Computed values

- MgHfPd2Ga2 [P-3m1]: DFT (r2SCAN) wavelength (dip in reflectance) 530 nm, reflectance (dip in reflectance) 42 %